Simulation summary

When Ru7IrNi2 (P3m1) is calculated with optB86b-vdW (remark: doubtful: it includes the strain energy of another functional's geometry), the E_f is 0.05 eV atom⁻¹.

We ran MACE-MPA-0 (machine-learned potential) on PtCoNi14 (Amm2) and found that its bulk modulus is 214 GPa.

When NbHfB2 (Amm2) is calculated with DFT-PBEsol, the average volume per atom is 11.9 Å³ per atom.

When CaPb2S3 (P-3m1) is calculated with WC, the average volume per atom is 25.1 Å³ per atom.

We ran DFT-PBEsol on FeCo2Ge (P4/mmm) (+1.6% equibiaxial strain in (001), other strain components zero) and found that its orbital magnetic moment of the most magnetic element is 0.070 Bohr magnetons, its E_strained − E_unstrained is 6.799 meV per atom and its half-trace of the in-plane stress tensor (compression negative) is 6.199 GPa.

When Zr2Fe2Ir4CoNi3Ga4 (Fmm2) is calculated with PET-OMat-S (machine-learned potential), the E_f is -0.44 eV atom⁻¹.

When K2AlH5 (P4/mmm) is calculated with vdW-DF-cx, the bulk modulus is 22 GPa.

When 4H-carborundum is calculated with DFT-r2SCAN, the G_Hill is 203.7 GPa, the aggregate Young's modulus Y (VRH) is 470.7 GPa, the elastic stiffness c11 is 527.9 GPa, the elastic stiffness c12 is 108.6 GPa and the elastic stiffness c13 is 49.37 GPa. Experiment gives SiC (P63mc) a Young's modulus of 440 GPa (4-layer polytype, ceramic, mixed 4H/6H, powder with 0.22 wt% O, 3.19 g/cm3), a C11 of 502 GPa (hexagonal (4H, 6H), single crystal, one value given for both 4H and 6H), a C12 of 95 GPa (hexagonal (4H, 6H), single crystal, one value given for both 4H and 6H) and a C13 of 56 GPa (hexagonal (4H, 6H), single crystal, one value given for both 4H and 6H). Experiment gives SiC (α, P63mc) a shear modulus of 191 GPa (polycrystal, dynamic resonance).

When TlCrF6 (R-3) is calculated with TASK, the largest local spin magnetic moment μ_spin is 2.976 Bohr magnetons.

We ran r2SCAN+D3(BJ) on Ti3S4Te2 (P3m1) and found that its E_f is -1.33 eV atom⁻¹.

When Hf3Cr2In3 (Immm) ((010)-layered antiferromagnetic order) is calculated with DFT-HSE06, the magnetic moment is 0.00 μ_B/atom.

We ran DFT-r2SCAN on Hg2ZnS3 (P-3m1) and found that its D_calc is 8.026 g/cm3, its mean nearest-neighbor separation is 2.651 angstrom, its a-axis lattice constant is 3.782 angstrom, its c-axis length is 9.398 angstrom and its S-site bond length averaged over the 6 nearest neighbours is 2.690 angstrom.

We ran DFT-r2SCAN on TaZn7 (Fm-3m) and found that its a-axis lattice constant is 7.796 angstrom, its D_calc is 8.954 g/cm3, its mean nearest-neighbor separation is 2.756 angstrom, its minimum first-shell coordination distance d_min of Ta is 2.756 angstrom and its largest Ta–ligand distance in the first coordination shell is 2.756 angstrom.

We ran DFT-HSE06 on YCo2Mg3 (P6/mmm) and found that its magnetic moment is 0.57 μ_B/atom.

When ordered HfS1.5Se0.5 (Pm) is calculated with DFT (LDA) (remark: doubtful: it includes the strain energy of another functional's geometry), the E_f is -1.61 eV atom⁻¹.

When VSeTe (P-3m1) is calculated with TASK, the mean density of states in a window of roughly ±0.4 eV centred on EF is 0.252 states/eV per atom, the spin polarization around the Fermi energy is 36.55 % and the largest local spin magnetic moment μ_spin is 1.557 Bohr magnetons.

We ran PET-OMAD-S (machine-learned potential) on BaW2O6 (P-31m) (remark: without LO-TO splitting) and found that its maximum zone-center phonon frequency (no LO-TO splitting) is 646 cm⁻¹.

We ran HSE06+BSE on Y3GaO6 (Cmc2_1) ((001) biaxial strain, ε = +2%) and found that its refractive index n at 589 nm with electron-hole interaction is 2.048.

We ran DFT-PBEsol on ordered In0.5Ga0.5Sb0.5As0.5 (Pmm2) and found that its average volume per atom is 28.4 Å³ per atom.

When RuRh (Pmma) is calculated with DFT-PBEsol, the E_f is 0.02 eV atom⁻¹.

We ran DFT (LDA) on C20H10N4O2 (P-1) and found that its theoretical direct band gap is 1.173 eV.

When YSc6InN8 (C2/m) (+3% biaxial strain in the (001) plane) is calculated with DFT-PBEsol, the direction-averaged hole mass mh (harmonic mean) is 0.380 m₀, the E_strained − E_unstrained is 25.09 meV per atom and the half-trace of the in-plane stress tensor (compression negative) is 10.87 GPa.

When FeCo3Si2 (C2/m) (P = 7.5 GPa) is calculated with DFT-r2SCAN, the mean density of states in a window of roughly ±0.2 eV centred on EF is 0.501 states/eV per atom, the spin polarization around the Fermi energy is -34.22 % and the largest local spin magnetic moment μ_spin is 2.846 Bohr magnetons.

We ran PBEsol+SOC on MnPt6In (P4/mmm) and found that its mean density of states in a window of roughly ±0.2 eV centred on EF is 0.780 states/eV per atom, its largest local spin magnetic moment μ_spin is 3.597 Bohr magnetons and its maximum on-site orbital magnetic moment (absolute value) is 0.029 Bohr magnetons.